Computed values

Compound  System  Theory  Net spin on the atom (in its Voronoi cell) [electrons]
Si  Pt<sub>Si</sub>-H<sub>i</sub>, charge 0, spin 1/2, about Cs symmetry, nucleus: Si with 4 Si at 2.35 to 2.36 Å, 3.95 Å from the atom with the most spin, mean of 2 alike  r2SCAN on HSE06 geometries  0.022